{"formula": "orthorhombic BaAlH5", "sg": "Pmn21", "xc": "r²SCAN", "incompressibility [GPa]": 26}
{"formula": "L10 MnAl", "xc": "r²SCAN", "theoretical density [g/cc]": 4.90, "cohesive energy of the solid [eV atom⁻¹]": 3.73, "density of states at the Fermi energy [per eV per atom]": 0.362, "experiment": "MnAl (τ (L1_0), P4/mmm): density = 5.2 g/cm³"}